Calculated properties

Formula & Symmetry & System & Method & Remark & Result \\
\hline
rock-salt VN & - & at 12 GPa & DFT-r2SCAN & - & density of electronic states g(E) within roughly 0.2 eV on either side of the Fermi level 0.767 states/eV per atom; avg. Fermi velocity v$_F$ 4.660 10⁵ m/s \\
Ni6CoSi7 & P4/mmm & -1.5% biaxial strain in the (100) plane, other dimensions held & DFT-r2SCAN & - & density of electronic states g(E) within roughly 0.4 eV on either side of the Fermi level 0.310 states/eV per atom; E$_{strain}$ 6.644 meV atom⁻¹; average in-plane normal stress (+ tensile, − compressive) -6.799 GPa \\
In$_2$ZnAg & R$\bar{3}$m & - & PET-OMAD-S (machine-learned potential) & - & elastic stiffness constant C$_{44}$ 25.88 GPa; Hill-averaged Poisson ratio 0.368; longitudinal sound speed in the polycrystalline material 3.198 km/s; isotropic aggregate V$_S$ 1.460 km/s; elastic-constant Debye temperature T$_D$ 180.4 K \\
RuFe$_2$Cr & I$\bar{4}$m2 & - & DFT-r2SCAN & doubtful: it includes the strain energy of another functional's geometry & formation enthalpy 0.26 eV/atom \\
SnZnMn$_6$N$_2$ & P4/mmm & - & MACE-MPA-0 (machine-learned potential) & - & K$_0$ 98 GPa \\
Pb$_2$MgSSe$_2$ & Cmc2$_1$ & on the lattice of MgCd2SSe2 & DFT-PBEsol & - & mean NN distance 2.856 Å; average Pb-site bond length (4 nearest neighbors) 3.056 Å \\
Ga$_2$In$_3$BP$_6$ & P3m1 & - & PET-OMAD-S (machine-learned potential) & - & Hill-averaged shear modulus G$_H$ 33.90 GPa; Young's modulus (Voigt–Reuss–Hill average) 88.25 GPa; elastic stiffness constant C$_{11}$ 114.1 GPa; elastic stiffness constant C$_{12}$ 52.53 GPa; elastic stiffness constant C$_{13}$ 44.05 GPa; elastic stiffness constant C$_{33}$ 163.3 GPa \\
CrRuSb$_2$ & Pmc2$_1$ & spins up-up-down-down & OFR2 & doubtful & E − E(FM start) 91.19 meV per Cr atom \\